DFT results

| formula | symmetry | functional | calculated electronic band gap [eV] |
|---|---|---|---|
| EuB5O7F3 | Cmc21 | r2SCAN | 1.6 |